DFT results

compound & symmetry & method & bulk elastic modulus [GPa] \\
\hline
SrHgSi & P63/mmc & PBEsol & 52 \\